Relaxed structures from a DFT study of Ni(CH2CHCH2)(CH2CHCH) adsorbed on Al-terminated NiAl(100)

They can include metastable forms and reference structures, such as a clean host or a free molecule. Learned potentials proposed many of the starting structures, and made any amorphous part.

A slab (Al48C6H9Ni37), relaxed in rev-vdW-DF2 with the first 48 atoms held:
100
Lattice="10.3862 0 0 -3.9947 9.5872 0 0 0 25" pbc="T T F"
Al 1.997 0.4 6
Al 5.992 1.198 6
Al -0.399 1.997 6
Al 3.595 2.796 6
Al 7.59 3.595 6
Al 1.198 4.394 6
Al 5.193 5.193 6
Al -1.198 5.992 6
Al 2.796 6.791 6
Al 6.791 7.59 6
Al 0.399 8.389 6
Al 4.394 9.188 6
Ni 0 0 7.44
Ni 3.995 0.799 7.44
Ni 7.989 1.598 7.44
Ni 1.598 2.397 7.44
Ni 5.593 3.196 7.44
Ni -0.799 3.995 7.44
Ni 3.196 4.794 7.44
Ni 7.19 5.593 7.44
Ni 0.799 6.392 7.44
Ni 4.794 7.19 7.44
Ni -1.598 7.989 7.44
Ni 2.397 8.788 7.44
Al 1.997 0.4 8.881
Al 5.992 1.198 8.881
Al -0.399 1.997 8.881
Al 3.595 2.796 8.881
Al 7.59 3.595 8.881
Al 1.198 4.394 8.881
Al 5.193 5.193 8.881
Al -1.198 5.992 8.881
Al 2.796 6.791 8.881
Al 6.791 7.59 8.881
Al 0.399 8.389 8.881
Al 4.394 9.188 8.881
Ni 0 0 10.321
Ni 3.995 0.799 10.321
Ni 7.989 1.598 10.321
Ni 1.598 2.397 10.321
Ni 5.593 3.196 10.321
Ni -0.799 3.995 10.321
Ni 3.196 4.794 10.321
Ni 7.19 5.593 10.321
Ni 0.799 6.392 10.321
Ni 4.794 7.19 10.321
Ni -1.598 7.989 10.321
Ni 2.397 8.788 10.321
Al 5.999 1.22 11.732
Al 0.38 8.361 11.737
Al 1.979 0.399 11.775
Al -0.396 1.97 11.789
Al 3.584 2.795 11.765
Al 7.597 3.595 11.76
Al 1.214 4.386 11.778
Al 5.163 5.194 11.765
Al -1.188 5.988 11.756
Al 2.817 6.784 11.754
Al 6.788 7.634 11.775
Al 4.415 9.192 11.773
Ni 4.026 0.753 13.124
Ni 7.145 5.629 13.094
Ni 2.364 8.81 13.109
Ni 7.969 1.606 13.239
Ni 5.6 3.223 13.229
Ni -0.76 3.966 13.2
Ni 0.851 6.373 13.22
Ni 1.572 2.402 13.275
Ni 3.184 4.779 13.299
Ni 4.844 7.193 13.254
Ni -1.617 7.962 13.265
Ni 0.005 0.012 13.404
Al -1.196 5.976 14.547
Al 2.085 0.403 14.584
Al 5.969 1.182 14.568
Al 3.616 2.718 14.574
Al 7.511 3.663 14.611
Al 2.816 6.865 14.56
Al 0.42 8.372 14.574
Al 4.315 9.183 14.587
Al -0.463 2.009 14.726
Al 5.167 5.186 14.705
Al 1.26 4.416 14.762
Al 6.823 7.551 14.753
Ni -0.991 4.064 15.885
C 6.141 5.286 16.519
C 6.665 6.734 16.612
H 0.724 1.74 16.658
C 7.237 4.201 16.652
C 0.87 4.592 16.708
C -0.184 2.334 16.899
H 6.796 3.242 16.978
H 5.918 7.361 17.131
H 1.051 5.557 17.201
H -2.788 6.802 17.202
H 5.398 5.097 17.317
H 9.52 1.731 17.511
C 0.175 3.647 17.47
H 7.951 4.489 17.452
H -0.145 3.871 18.496

A slab (Al48C6H9Ni37), relaxed in rev-vdW-DF2 with the first 48 atoms held:
100
Lattice="10.3862 0 0 -3.9947 9.5872 0 0 0 25" pbc="T T F"
Al 1.997 0.4 6
Al 5.992 1.198 6
Al -0.399 1.997 6
Al 3.595 2.796 6
Al 7.59 3.595 6
Al 1.198 4.394 6
Al 5.193 5.193 6
Al -1.198 5.992 6
Al 2.796 6.791 6
Al 6.791 7.59 6
Al 0.399 8.389 6
Al 4.394 9.188 6
Ni 0 0 7.44
Ni 3.995 0.799 7.44
Ni 7.989 1.598 7.44
Ni 1.598 2.397 7.44
Ni 5.593 3.196 7.44
Ni -0.799 3.995 7.44
Ni 3.196 4.794 7.44
Ni 7.19 5.593 7.44
Ni 0.799 6.392 7.44
Ni 4.794 7.19 7.44
Ni -1.598 7.989 7.44
Ni 2.397 8.788 7.44
Al 1.997 0.4 8.881
Al 5.992 1.198 8.881
Al -0.399 1.997 8.881
Al 3.595 2.796 8.881
Al 7.59 3.595 8.881
Al 1.198 4.394 8.881
Al 5.193 5.193 8.881
Al -1.198 5.992 8.881
Al 2.796 6.791 8.881
Al 6.791 7.59 8.881
Al 0.399 8.389 8.881
Al 4.394 9.188 8.881
Ni 0 0 10.321
Ni 3.995 0.799 10.321
Ni 7.989 1.598 10.321
Ni 1.598 2.397 10.321
Ni 5.593 3.196 10.321
Ni -0.799 3.995 10.321
Ni 3.196 4.794 10.321
Ni 7.19 5.593 10.321
Ni 0.799 6.392 10.321
Ni 4.794 7.19 10.321
Ni -1.598 7.989 10.321
Ni 2.397 8.788 10.321
Al 6.006 1.201 11.742
Al 7.608 3.577 11.708
Al 5.157 5.221 11.746
Al -1.183 5.991 11.729
Al 1.982 0.395 11.782
Al -0.378 1.957 11.797
Al 3.568 2.806 11.779
Al 1.248 4.39 11.787
Al 2.778 6.793 11.79
Al 6.766 7.628 11.779
Al 0.399 8.378 11.755
Al 4.397 9.187 11.778
Ni 4.03 0.808 13.149
Ni 5.58 3.237 13.088
Ni -0.742 3.975 13.089
Ni 7.201 5.608 13.087
Ni 0.749 6.366 13.248
Ni 4.761 7.196 13.225
Ni -1.62 7.931 13.193
Ni 7.991 1.568 13.278
Ni 1.611 2.393 13.342
Ni 2.358 8.858 13.255
Ni 3.222 4.768 13.411
Ni 6.391 9.584 13.37
Al 7.631 3.596 14.428
Al 2.065 0.337 14.594
Al 5.956 1.315 14.629
Al 5.261 5.21 14.594
Al -1.212 5.93 14.625
Al 2.748 6.844 14.601
Al 0.359 8.394 14.571
Al 4.359 9.152 14.631
Al -0.432 2.028 14.749
Al 3.637 2.723 14.729
Al 1.17 4.416 14.742
Al 6.796 7.538 14.701
Ni 7.233 5.378 15.877
C 4.887 2.234 16.271
C 0.133 4.289 16.541
C -0.323 2.82 16.622
C -1.011 5.326 16.644
H 4.507 4.957 16.702
H 4.747 1.284 16.82
C 5.545 4.605 16.875
C 5.637 3.18 17.011
H -0.619 6.297 16.998
H 0.453 2.221 17.131
H 9.134 2.7 17.21
H 0.853 4.515 17.352
H -1.746 5.013 17.423
H 5.986 5.191 17.7
H 6.343 2.814 17.773

A slab (Al48C6H9Ni37), relaxed in rev-vdW-DF2 with the first 48 atoms held:
100
Lattice="10.3862 0 0 -3.9947 9.5872 0 0 0 25" pbc="T T F"
Al 1.997 0.4 6
Al 5.992 1.198 6
Al -0.399 1.997 6
Al 3.595 2.796 6
Al 7.59 3.595 6
Al 1.198 4.394 6
Al 5.193 5.193 6
Al -1.198 5.992 6
Al 2.796 6.791 6
Al 6.791 7.59 6
Al 0.399 8.389 6
Al 4.394 9.188 6
Ni 0 0 7.44
Ni 3.995 0.799 7.44
Ni 7.989 1.598 7.44
Ni 1.598 2.397 7.44
Ni 5.593 3.196 7.44
Ni -0.799 3.995 7.44
Ni 3.196 4.794 7.44
Ni 7.19 5.593 7.44
Ni 0.799 6.392 7.44
Ni 4.794 7.19 7.44
Ni -1.598 7.989 7.44
Ni 2.397 8.788 7.44
Al 1.997 0.4 8.881
Al 5.992 1.198 8.881
Al -0.399 1.997 8.881
Al 3.595 2.796 8.881
Al 7.59 3.595 8.881
Al 1.198 4.394 8.881
Al 5.193 5.193 8.881
Al -1.198 5.992 8.881
Al 2.796 6.791 8.881
Al 6.791 7.59 8.881
Al 0.399 8.389 8.881
Al 4.394 9.188 8.881
Ni 0 0 10.321
Ni 3.995 0.799 10.321
Ni 7.989 1.598 10.321
Ni 1.598 2.397 10.321
Ni 5.593 3.196 10.321
Ni -0.799 3.995 10.321
Ni 3.196 4.794 10.321
Ni 7.19 5.593 10.321
Ni 0.799 6.392 10.321
Ni 4.794 7.19 10.321
Ni -1.598 7.989 10.321
Ni 2.397 8.788 10.321
Al 5.982 1.187 11.742
Al -1.2 5.989 11.736
Al 0.415 8.412 11.739
Al 1.957 0.419 11.774
Al -0.406 1.993 11.789
Al 3.57 2.803 11.76
Al 7.596 3.583 11.761
Al 1.203 4.36 11.774
Al 5.203 5.214 11.765
Al 2.829 6.791 11.759
Al 6.771 7.591 11.788
Al 4.422 9.185 11.781
Ni 5.58 3.193 13.12
Ni 0.817 6.391 13.092
Ni -1.594 8.01 13.109
Ni 3.904 0.821 13.221
Ni -0.813 4.026 13.224
Ni 3.198 4.815 13.231
Ni 2.472 8.77 13.212
Ni 7.939 1.544 13.275
Ni 1.591 2.367 13.329
Ni 7.256 5.6 13.25
Ni 4.793 7.208 13.349
Ni 6.381 9.566 13.339
Al 5.896 1.219 14.52
Al 0.437 8.417 14.516
Al -0.445 2.04 14.588
Al 3.613 2.848 14.605
Al 7.559 3.575 14.588
Al 1.164 4.428 14.634
Al 5.232 5.147 14.576
Al -1.154 6.06 14.61
Al 2.758 6.758 14.667
Al 6.848 7.543 14.72
Al 2.018 0.353 14.752
Al 4.387 9.191 14.777
Ni 0.731 6.616 16.026
C -2.503 7.675 16.532
C -1.352 6.647 16.645
C -2.064 9.149 16.625
C 3.773 8.994 16.749
C 2.541 6.715 16.772
H 2.836 9.582 16.755
H -1.744 5.674 16.992
H 1.148 0.145 17.144
C 3.54 7.597 17.134
H 2.699 5.718 17.216
H -1.135 9.276 17.21
H 7.157 7.433 17.333
H -0.625 6.967 17.439
H 4.503 9.48 17.413
H 4.337 7.173 17.766
